{"formula": "Zn3CdTe4", "sg": "P-4m2, no. 115", "case": "under biaxial strain of +1.6% in the (001) plane, other dimensions fixed", "xc": "PBEsol", "remark": "doubtful", "total (electronic + ionic) dielectric constant": 12.2}
{"formula": "Ca3SrS4", "sg": "P4/mmm, no. 123", "xc": "PBEsol", "total (electronic + ionic) dielectric constant": 12.3}
{"formula": "BiBa2SbO6", "sg": "C2/m, no. 12", "case": "uniaxially strained by +3% along [100], zero transverse strain", "xc": "r2SCAN", "total (electronic + ionic) dielectric constant": 40.4}
{"formula": "InGa2AlP4", "sg": "R3m", "xc": "r2SCAN", "total (electronic + ionic) dielectric constant": 11.2}
{"formula": "K2CaGe2S4", "sg": "C2/m", "xc": "PBEsol", "remark": "doubtful", "total (electronic + ionic) dielectric constant": 22.2}
{"formula": "In2Zn2MgO6", "sg": "R3m, no. 160", "case": "under biaxial strain of +2% in the (11-20) plane, other dimensions fixed", "xc": "r2SCAN", "total (electronic + ionic) dielectric constant": 12.6}
{"formula": "LiO", "sg": "P42/mnm", "xc": "LDA", "total (electronic + ionic) dielectric constant": 5.8}
{"formula": "NaAlS2", "sg": "I-42d", "xc": "PBEsol", "total (electronic + ionic) dielectric constant": 7.8}
{"formula": "CsBrF2", "sg": "Pnnm, no. 58", "case": "(010)-plane biaxial strain: +1.5%", "xc": "r2SCAN", "total (electronic + ionic) dielectric constant": 5.3}
{"formula": "SrHOI", "sg": "P63mc, no. 186", "xc": "r2SCAN+D4", "total (electronic + ionic) dielectric constant": 6.7}
{"formula": "rock-salt magnesium selenide", "case": "uniaxially strained by +3.6% along [001], zero transverse strain", "xc": "LDA", "total (electronic + ionic) dielectric constant": 22.0}
{"formula": "Ga3AlP2Sb2", "sg": "C2, no. 5", "xc": "PBEsol", "remark": "doubtful", "total (electronic + ionic) dielectric constant": 15.1}